Simulation summary

| Compound | Space group | System | Functional | Remark | Result |
|---|---|---|---|---|---|
| Pb8C7Ge | P3m1 | - | GGA-PBE | - | density of states within about 0.4 eV of the Fermi level 0.203 states/eV per atom |
| trigonal Ge3C2S2 | P3 | under biaxial strain of +1% in the (0001) plane | AM05 | - | density of states within about 0.4 eV of the Fermi level 0.172 states/eV per atom |
| orthorhombic NbCo2NiSi2 | Pmn2_1 | - | GGA-PBEsol | - | density of states within about 0.4 eV of the Fermi level 0.732 states/eV per atom |
| monoclinic TiV3O8 | Cm | - | WC | - | density of states within about 0.4 eV of the Fermi level 0.403 states/eV per atom; spin polarisation near the Fermi level 88.29 %; largest spin moment on one atom 1.101 μB |
| trigonal Si2CGe | P3m1 | strained +4.5% in shear between [11-20] and [1-100] | GGA-PBEsol | - | density of states within about 0.4 eV of the Fermi level 0.187 states/eV per atom |
| trigonal ordered Sn1.5Si3.5C | P3m1 | external pressure of 2 GPa | GGA-PBE | - | density of states within about 0.4 eV of the Fermi level 0.197 states/eV per atom |
| monoclinic SnGe3Si2As8 | Pm | - | GGA-PBEsol | - | density of states within about 0.4 eV of the Fermi level 0.237 states/eV per atom |
| orthorhombic TiTaNbRu3 | Pmm2 | - | r2SCAN meta-GGA | - | density of states within about 0.4 eV of the Fermi level 0.732 states/eV per atom |
| tetragonal V2MoS6 | P4_2/mnm | - | r2SCAN meta-GGA | - | density of states within about 0.4 eV of the Fermi level 0.704 states/eV per atom |
| CrMnNi2As2 | P-62m | - | GGA-PBEsol | - | density of states within about 0.4 eV of the Fermi level 0.651 states/eV per atom; spin polarisation near the Fermi level -8.89 %; largest spin moment on one atom 2.920 μB |
| C14 TiMn2 | - | - | GGA-PBEsol | - | density of states within about 0.4 eV of the Fermi level 1.301 states/eV per atom |
| monoclinic ZrSi2Ge3 | Cm | - | GGA-PBEsol | - | density of states within about 0.4 eV of the Fermi level 0.336 states/eV per atom |
| tetragonal Ca5Si3 | I4/mcm | at the lattice parameters of La5Si3 | r2SCAN meta-GGA | - | density of states within about 0.4 eV of the Fermi level 0.332 states/eV per atom |
| cubic Hf4Co7Ge6 | Im-3m | ε_biax = -4.5% in the (001) plane, all other strains zero | GGA-PBE | - | density of states within about 0.4 eV of the Fermi level 0.422 states/eV per atom; energy relative to the unstrained cell 84.91 meV/atom; mean in-plane stress, positive in tension -23.76 GPa |
| cubic Hf3NbO8 | Pm-3m | external pressure of 4.5 GPa | r2SCAN meta-GGA | doubtful: the average over energy may be far from the value at the Fermi level itself, and can even change the other way | density of states within about 0.4 eV of the Fermi level 0.330 states/eV per atom |
| rhombohedral Li2FeNi3O8 | R-3m | under biaxial strain of +0.75% in the (0001) plane | DFT-LDA | - | density of states within about 0.4 eV of the Fermi level 0.482 states/eV per atom; spin polarisation near the Fermi level -52.62 %; largest spin moment on one atom 1.142 μB; energy relative to the unstrained cell 0.742 meV/atom; mean in-plane stress, positive in tension 2.096 GPa |